Calculations on the (110) surface of Y2PdGa in P4/mmm (9.9 Å film) with HSE06 (remark: doubtful: it includes the strain energy of another functional's geometry) yield a surface formation energy of 1.10 J m-2. Calculations on a substitutional bromine impurity at the sulfur site (BrS) (next to 3 Mo) in Mo3 S4 Te4 W1 in P-6m2, No. 187 (on 1 of 16 sublattice sites) with r²SCAN+rVV10 (remark: doubtful) yield a total spin moment ms of the cell of 0.178 μB and a largest local magnetic moment (spin contribution) of 0.083 μB. Calculations on the (001) surface of IrPTe in P21/c (9.1 Å film) with PBEsol yield a work function Φ of 4.70 eV. With PBEsol, we obtain for In4 La1 Pd2 Y1 (010) in Amm2, No. 38 (9.1 Å thick layer) (remark: doubtful) an average DOS within approximately ±0.2 eV of the Fermi level of 0.545 states/eV per atom. With PET-MAD-S 1.6+D3(BJ) (machine-learned potential), we obtain for a neutral missing selenium atom (VSe) in S1 Se1 Sn1 in P6_3mc, No. 186 (pure-element reservoirs, 24-atom supercell) a defect formation energy of 1.72 eV. Calculations on a neutral missing tantalum atom (VTa) (site 3 of 4) in Ru1 Ta15 in Pm-3m, No. 221 (32-atom supercell) with HSE06 yield an average DOS within approximately ±0.4 eV of the Fermi level of 0.912 states/eV per atom. With MS-PBEl, we obtain for a neutral missing aluminum atom (VAl) (site 7 of 8) in Al8 Cu1 Ti3 in Imm2, No. 44 (pure-element reservoirs, 24-atom supercell) (remark: doubtful: it includes the strain energy of another functional's geometry) a defect formation energy of 1.95 eV. With HSE06, we obtain for a neutral missing arsenic atom (VAs) (site 1 of 3) in As4 Ca2 Cu1 Pt3 in P-4m2, No. 115 (30-atom supercell) an average DOS within approximately ±0.4 eV of the Fermi level of 0.323 states/eV per atom. With HSE06, we obtain for Mn substituting for Na in Rb2NaInF6 in Fm-3m (1 in 4) (remark: doubtful: the moment doesn't fit the electron count, so bands are partly filled on this k-mesh) a calculated max. energy gap near EF of 4.584 eV, a calculated E_gap (HOMO-LUMO) of 0.000 eV, a total spin moment ms of the cell of 5 μB and a largest local magnetic moment (spin contribution) of 4.517 μB. With r2SCAN, we obtain for Nb5 Te4 (101) in I4/m, No. 87 (10.3 Å thick layer) an average DOS within approximately ±0.2 eV of the Fermi level of 0.501 states/eV per atom. With r²SCAN+D3(BJ), we obtain for C3 Hf1 Nb1 W1 in P3m1, No. 156 an average volume per atom of 11.2 A^3/atom. With HSE06, we obtain for a substitutional gallium impurity at the silicon site (GaSi) in Ca3 Co4 Si4 in I-42m, No. 121 (on 1 of 12 sublattice sites) an average DOS within approximately ±0.4 eV of the Fermi level of 0.431 states/eV per atom. Calculations on a neutral missing silicon atom (VSi) (site 1 of 6) in Ge9 Si6 Sn1 in R3m, No. 160 (48-atom supercell) with PBEsol yield a calculated E_gap (HOMO-LUMO) of 0.000 eV. Calculations on Pt5 Rh4 Zn1 (101) in P4/mmm, No. 123 (5.4 Å thick layer) with PBEsol yield an average nearest-neighbor distance ⟨dNN⟩ of 2.545 Å, a slab thickness d between the centres of the outermost atoms of 4.920 Å and a closest atom–atom distance of 2.431 Å. Calculations on a neutral copper-on-ruthenium antisite (CuRu) in Cu1 Ni6 Ru1 in P4/mmm, No. 123 (pure-element reservoirs, 32-atom supercell) with MACE-MPA-0 (machine-learned potential) yield a defect formation energy of -0.27 eV. With r2SCAN, we obtain for a substitutional palladium impurity at the ruthenium site (PdRu) in C2 Ca1 Rh1 Ru1 in I-4m2, No. 119 (on 1 of 5 sublattice sites) a cell parameter a of 3.701 Å, a lattice parameter c of 10.25 Å, a mean distance between the dopant and its 4 nearest neighbours of 2.248 Å and a relative change in volume per atom of -0.019 %. With optB88-vdW, we obtain for Co substituting for Rh in Ca2Rh3Pt in R-3m (1 in 12) an average DOS within approximately ±0.4 eV of the Fermi level of 0.841 states/eV per atom, an electron spin polarization in an energy window around EF of -14.89 %, a total spin moment ms of the cell of 1.906 μB and a largest local magnetic moment (spin contribution) of 1.426 μB. Calculations on a neutral calcium-on-barium antisite (CaBa) in Ba1 Ca1 Se4 Sr2 in P2/m, No. 10 (32-atom supercell) with GAM yield a calculated max. energy gap near EF of 2.213 eV and a calculated E_gap (HOMO-LUMO) of 2.213 eV. With HSE12s, we obtain for a substitutional vanadium impurity at the titanium site in Al2 Ti1 in P6_3/mmc, No. 194 (on 1 of 12 sublattice sites) an average DOS within approximately ±0.4 eV of the Fermi level of 0.281 states/eV per atom. With N12, we obtain for the (11-20) surface of YZr3C2S2 in P3m1 (8.6 Å film) (remark: doubtful: it includes the strain energy of another functional's geometry) a surface formation energy of 2.06 J m-2. Calculations on the (100) surface of BaMg2Sn2 in P4/nmm (9.7 Å film) with HSE06 yield a calculated band gap of 0.00 eV. Calculations on CsScS2 in R3m with MGGAC yield an electron band mass of 0.65 mₑ. Calculations on Al3 Ca2 Ir2 in C2/m, No. 12 with r2SCAN yield a heat of formation of -0.77 eV/atom. With HSE06, we obtain for Cd1 Mg1 S2 (010) in Pmc2_1, No. 26 (14.1 Å thick layer) an E_vac − E_CBM of 3.71 eV.